First-principles data

With r2SCAN, we obtain for calcium titanate [#38] a total-energy difference E − E_P4mm of 3.92 meV per atom.

With PBEsol, we obtain for cubic lead titanate [#221] (Pmmm prior to relaxation) a total-energy difference E − E_P4mm of 15.94 meV per atom.

With LDA, we obtain for cubic perovskite barium titanate a total-energy difference E − E_P4mm of 1.41 meV per atom.

With r2SCAN, we obtain for cubic lead zirconate (Pmmm prior to relaxation) a total-energy difference E − E_P4mm of 50.03 meV per atom.

With rigid-ion Morse (force field), we obtain for strontium titanate [#38] a total-energy difference E − E_P4mm of 0.00 meV per atom.

With LDA, we obtain for Pb2ZrSnO6 [#8] (remark: doubtful: it includes the strain energy of another functional's geometry) a total-energy difference E − E_P4mm of -9.11 meV per atom.

Calculations on WTeO6 [Fm-3m] with PET-OMAD-S (machine-learned potential) yield a total-energy difference E − E_P4mm of -17.14 meV per atom.

Calculations on 2H delafossite copper indium oxide with SevenNet-l3i5 (machine-learned potential) yield a total-energy difference E − E_P4mm of -377.0 meV per atom.

Calculations on NaBiO2 [#194] with LDA yield a total-energy difference E − E_P4mm of 126.1 meV per atom.

Calculations on Ba2SnTiO6 [P4mm] (started as Pm) with r2SCAN yield a total-energy difference E − E_P4mm of 0.00 meV per atom.

With LDA, we obtain for Ba2ZrTiO6 [#99] (starting from the monoclinic Cm structure) (remark: doubtful: it includes the strain energy of another functional's geometry) a total-energy difference E − E_P4mm of -0.01 meV per atom.

Calculations on PdPtGe2 [Pmc21] with AM05 (remark: doubtful: it includes the strain energy of another functional's geometry) yield a total-energy difference E − E_P4mm of -63.10 meV per atom.

Calculations on bismuth scandate [#161] with PBEsol yield a total-energy difference E − E_P4mm of -89.32 meV per atom.

Calculations on MgZnO2 [#166] with rigid-ion Morse (force field) yield a total-energy difference E − E_P4mm of -1.51 meV per atom.